First-principles data

Se4Ti3 [P6_3/m, no. 176], iridium at the titanium position (IrTi), on 1 of 12 sublattice sites; r²SCAN; near-Fermi-level density of states (DOS, window half-width ≈ 0.4 eV): 0.661 states/eV per atom
Ag2MoPd9 [P4/mmm, no. 123]; vdW-DF3-opt1; near-Fermi-level density of states (DOS, window half-width ≈ 0.4 eV): 1.006 states/eV per atom
Al5Au5Sr2 [Pmmm, no. 47], copper at the gold position (CuAu) (next to 6 Al), on 1 of 10 sublattice sites; GGA-PBEsol; near-Fermi-level density of states (DOS, window half-width ≈ 0.4 eV): 0.374 states/eV per atom
CoLa6Te2 [P31m, no. 157]; HISS; near-Fermi-level density of states (DOS, window half-width ≈ 0.4 eV): 0.819 states/eV per atom
BaCu3Pd2 [P6/mmm, no. 191], neutral native barium interstitial (Ba_i), supercell of 36 atoms; r²SCAN; near-Fermi-level density of states (DOS, window half-width ≈ 0.4 eV): 0.306 states/eV per atom
AuLa2Pt2 [P4/mbm, no. 127], neutral hydrogen interstitial defect (H_i), supercell of 30 atoms; r²SCAN; near-Fermi-level density of states (DOS, window half-width ≈ 0.4 eV): 0.485 states/eV per atom
CaLa4MgS4Se2 [Pm, no. 6]; r²SCAN; near-Fermi-level density of states (DOS, window half-width ≈ 0.4 eV): 0.362 states/eV per atom; enthalpy of mixing ΔH_mix from the P2/m end members CaMgLa4S6 and CaMgLa4Se6: 14.15 meV/atom
S2Se2VW [P1, no. 1]; r²SCAN+D3(BJ) (remark: doubtful: the cell's symmetry or starting geometry may have kept it from a lower structure); near-Fermi-level density of states (DOS, window half-width ≈ 0.4 eV): 0.501 states/eV per atom
TaReSi [P31m], Nb substituting for Ta, 1 in 9; TM; near-Fermi-level density of states (DOS, window half-width ≈ 0.4 eV): 0.548 states/eV per atom
AuEr2Ru3Sn2 [P-4m2, no. 115]; GGA-PBEsol; near-Fermi-level density of states (DOS, window half-width ≈ 0.4 eV): 1.565 states/eV per atom; spin polarization near E_F: -72.14 %; maximum local spin moment: 2.700 μ_B; enthalpy of mixing ΔH_mix from the Fm-3m end members ErAu2Sn and ErRu2Sn: 48.51 meV/atom
Hf3TaSe8 [P-3m1], neutral O interstitial, 36-atom cell; HSE06+D3(BJ); near-Fermi-level density of states (DOS, window half-width ≈ 0.4 eV): 0.181 states/eV per atom
HfCo6As4 [P-6m2]; r²SCAN; near-Fermi-level density of states (DOS, window half-width ≈ 0.4 eV): 0.722 states/eV per atom
AuNb3 [P4/mmm, no. 123], copper at the gold position (CuAu), on 1 of 8 sublattice sites; GGA-PBEsol; near-Fermi-level density of states (DOS, window half-width ≈ 0.4 eV): 0.897 states/eV per atom
Co5RuTa2 [Cmmm, no. 65]; N12; near-Fermi-level density of states (DOS, window half-width ≈ 0.4 eV): 1.112 states/eV per atom
Ca2IrLa2 [P2/m, no. 10]; r²SCAN+SOC; near-Fermi-level density of states (DOS, window half-width ≈ 0.4 eV): 0.882 states/eV per atom
Ti6Ir7Al16 [Fm-3m], Mn substituting for Ir (site 1 of 2), 1 in 7; HSE06; near-Fermi-level density of states (DOS, window half-width ≈ 0.4 eV): 0.298 states/eV per atom; spin polarization near E_F: -27.70 %; net spin magnetic moment per cell: 4.344 μ_B; maximum local spin moment: 3.795 μ_B
LaPd [Pnma]; M06-SX; near-Fermi-level density of states (DOS, window half-width ≈ 0.4 eV): 0.552 states/eV per atom
ordered Mg2.5Zn0.5Ag [Pbam, no. 55]; LDA; near-Fermi-level density of states (DOS, window half-width ≈ 0.4 eV): 0.282 states/eV per atom
Sr2Au3Ga [Pmm2], neutral Au vacancy (next to 3 Au), 24-atom cell; rev-vdW-DF2; near-Fermi-level density of states (DOS, window half-width ≈ 0.4 eV): 0.514 states/eV per atom
MoSnTe4 [P-6m2, no. 187], neutral tin-site vacancy (VSn), supercell of 24 atoms; r²SCAN; near-Fermi-level density of states (DOS, window half-width ≈ 0.4 eV): 0.371 states/eV per atom
AuCu6Sn5 [P-6m2, no. 187], neutral copper-site vacancy (VCu) (site 2 of 3), supercell of 36 atoms; AM05; near-Fermi-level density of states (DOS, window half-width ≈ 0.4 eV): 0.371 states/eV per atom
TaHg3 [Pm-3m], Pb substituting for Hg, 4.17% Pb; GGA-PBEsol; near-Fermi-level density of states (DOS, window half-width ≈ 0.4 eV): 0.342 states/eV per atom
NbS3Se3W2 [P3m1, no. 156], neutral sulfur-site vacancy (VS) (site 3 of 3), supercell of 36 atoms; r²SCAN+SOC (remark: doubtful: the cells may differ in a second way, such as a distortion that only some of them made, so their differences needn't come from the stated change); near-Fermi-level density of states (DOS, window half-width ≈ 0.4 eV): 0.277 states/eV per atom
Mg7In [C2/m], neutral In-on-Mg antisite (next to 12 Mg), 32-atom cell; HSE06; near-Fermi-level density of states (DOS, window half-width ≈ 0.4 eV): 0.363 states/eV per atom
IrMnZr [C2/m, no. 12]; HSEsol; near-Fermi-level density of states (DOS, window half-width ≈ 0.4 eV): 0.636 states/eV per atom; spin polarization near E_F: 0.06 %; maximum local spin moment: 3.641 μ_B
Sc4Pd2NiZn [R-3m], Cd substituting for Zn, 1 in 4; HSE06; near-Fermi-level density of states (DOS, window half-width ≈ 0.4 eV): 0.543 states/eV per atom
Ag8GaZn2 [C2/m, no. 12]; LDA; near-Fermi-level density of states (DOS, window half-width ≈ 0.4 eV): 0.269 states/eV per atom
Al5CoNi2Ru2 [P4mm, no. 99]; r²SCAN+rVV10; near-Fermi-level density of states (DOS, window half-width ≈ 0.4 eV): 0.397 states/eV per atom
Al8Rh2Ti [Immm, no. 71], neutral aluminum-site vacancy (VAl) (next to 7 Al, 3 Rh and 1 Ti), supercell of 33 atoms; r²SCAN; near-Fermi-level density of states (DOS, window half-width ≈ 0.4 eV): 0.398 states/eV per atom
Zr5TiN6 [P-3m1], neutral N interstitial, 36-atom cell; LDA; near-Fermi-level density of states (DOS, window half-width ≈ 0.4 eV): 0.319 states/eV per atom
Ir7Al [Fm-3m], Hg substituting for Al, 1 in 4; PBEsol+SOC; near-Fermi-level density of states (DOS, window half-width ≈ 0.4 eV): 0.843 states/eV per atom
hcp Al [P6_3/mmc, no. 194], lithium on a lattice site (LiAl), with 2.78% lithium; WC (remark: doubtful); near-Fermi-level density of states (DOS, window half-width ≈ 0.4 eV): 0.375 states/eV per atom